{"formula": "baddeleyite-type HfO₂", "case": "O-site P (P_{O}), S = 1/2 center of charge 0 and roughly C1 symmetry, on the O site coordinated by 3 Hf at 2.08 Å on average", "xc": "r2SCAN on HSE06 geometries", "remark": "this charge is never the stable one", "sum of Hf atomic spin populations [electrons]": 0.09, "sum of O atomic spin populations [electrons]": 0.30, "sum of P atomic spin populations [electrons]": 0.61}